Compound & Symmetry & Case & Theory & Remark & Result \\
\hline
Ti3O3N2 & Cm & electrons & r2SCAN + spin-orbit coupling & - & highest power factor over relaxation time (300 K) 9.0 ×10¹⁰ W/(m K² s); highest power factor over relaxation time (600 K) 20 ×10¹⁰ W/(m K² s); highest power factor over relaxation time (900 K) 27 ×10¹⁰ W/(m K² s) \\
orthorhombic CuYCaSeS2 & #63 & - & DFT (r2SCAN) & has imaginary modes & most imaginary phonon frequency -21 cm-1; highest phonon frequency 322 cm-1; highest longitudinal phonon frequency at gamma 322 cm-1 \\